When TaVMn2Fe2Ge2 in P-4m2 is calculated with r²SCAN, the absolute local spin moment on Ta including SOC is 0.46 μB, the absolute local spin moment on V including SOC is 1.70 μB, the absolute local spin moment on Mn including SOC is 3.13 μB, the absolute local spin moment on Fe including SOC is 2.54 μB and the total spin magnetization with SOC is 8.37 μB per formula unit.